DFT results

According to r²SCAN+D3(BJ), NOF in P212121 (remark: doubtful: it relaxed to a cell whose proportions differ from the given one's by over 8%) has a volume of 14.0 Å³/atom.
According to HSE06 hybrid DFT, HfAl2F8 in C2/m (-2% biaxial strain in the (010) plane) has a volume of 13.1 Å³/atom.